First-principles data

r2SCAN meta-GGA predicts that Sn2GaFe3 (space group P6/mmm) has a D_calc of 7.66 g/cm^3, a decomposition energy ΔE_d (compound minus competing phases) of 86 meV/atom, a cohesion energy of 3.89 eV atom⁻¹ and a Fermi-level density of states of 0.31 per eV per atom.
r2SCAN meta-GGA gives Mg3K2F8 (space group C2/m) a D_calc of 2.64 g/cm^3, a decomposition energy ΔE_d (compound minus competing phases) of 73 meV/atom and a cohesion energy of 4.63 eV atom⁻¹.